With PBEsol+D3, we obtain for ordered Ga₁.₅Al₀.₅O₃ (space group Cm, #8) (+1.6% [010] uniaxial strain) a CBM effective mass of 0.25 mₑ.